First-principles data

r2SCAN on HSE06 geometries predicts that Mg on Al's site next to Mg on Al's site in theta-Al2O3 (C2/m) (charge +1, spin 3/2, on the Al site with 4 O at a mean 1.77 Å and the Al site with 6 O at a mean 1.93 Å, about C1 symmetry) has an integrated spin density summed over all Al sites of -0.05 electrons, an integrated spin density summed over all Mg sites of -0.01 electrons and an integrated spin density summed over all O sites of 3.06 electrons. DD-PBE0 on HSE06 geometries gives a nearest-neighbor S_N–V_N pair in AlN (charge state +1, total spin 1/2, approximate point group C1) an integrated spin density summed over all Al sites of 0.71 electrons, an integrated spin density summed over all N sites of 0.28 electrons and an integrated spin density summed over all S sites of 0.01 electrons. HSE06 gives a nearest-neighbor Al_Hf–La_Zr pair in ordered Hf0.5Zr0.5O2 (#7) (polar orthorhombic, layer-by-layer Hf/Zr ordering on (001), defect charge -1, total spin 1/2, defect point group ≈ C1) (remark: this charge is never the stable one) an integrated spin density summed over all Al sites of -0.01 electrons, an integrated spin density summed over all Hf sites of 0.00 electrons, an integrated spin density summed over all La sites of 0.01 electrons, an integrated spin density summed over all O sites of 1.02 electrons and an integrated spin density summed over all Zr sites of -0.02 electrons.